α-cristobalite SiO2(101) with 4.9 single silanols per nm², band of the O-H stretch of hydrogen-bonded OH bonded to Si (the lower in wavenumber of 2 such; one mode per cell) at the reacting site after the step O-HfCl3* + glycol → O-HfCl2(OCH2CH2OH)* + HCl (earlier: HfCl4 binds at O-H and loses Cl as HCl), 1.6 nm² cell | r2SCAN+rVV10 (remark: such values missed their lab check in r2SCAN+rVV10; the product may have lower forms; rough for a hydrogen-bonded group) | anharmonic wavenumber ν̃_anh (Morse approximation) 2980 cm⁻¹
amorphous InGaZnO4 with 6.9 OH per nm², band of the O-H stretch of hydrogen-bonded OH bonded to Ga and In (one mode per cell) at the reacting site after the step O-H* + O-SiH2(NEt2)* → (O)2SiH2* + HNEt2 (earlier: SiH2(NEt2)2 binds at O-H and loses NEt2 as HNEt2), 1.2 nm² cell | r2SCAN+rVV10 (remark: such values missed their lab check in r2SCAN+rVV10; one small patch, and a learned potential made the glass; the product may have lower forms; rough for a hydrogen-bonded group) | anharmonic wavenumber ν̃_anh (Morse approximation) 3049 cm⁻¹